First-principles data

r²SCAN run on orthorhombic Ca2Ni3 (Immm) finished: imaginary part of the interband dielectric function at 0.5 eV = 73, imaginary part of the interband dielectric function at 0.75 eV = 35, imaginary part of the interband dielectric function at 1 eV = 21, imaginary part of the interband dielectric function at 1.25 eV = 17, imaginary part of the interband dielectric function at 1.5 eV = 18, imaginary part of the interband dielectric function at 2 eV = 16
r²SCAN run on CuGa8 (I4/mmm) finished: Cu 3d orbital occupancy per atom = 9.7, mean energy of the filled copper 3d states measured from the Fermi level = -3.28 eV, Ga 4s orbital occupancy per atom = 1.2, mean energy of the filled gallium 4s states measured from the Fermi level = -5.40 eV, Ga 4p orbital occupancy per atom = 1.9, mean energy of the filled gallium 4p states measured from the Fermi level = -4.58 eV